First-principles data

barium manganese tetrafluoride (Cmc2<sub>1</sub>, No. 36) | r2SCAN+U | largest atomic magnetic moment: 4.20 Bohr magnetons | saturation magnetisation μ_0M_s: 0.00 T | energy gain of the FM state over the most stable alternative spin configuration: -15 meV per magnetic atom; vs measured: ordered moment = 4.8 μB (for Mn, neutron diffraction)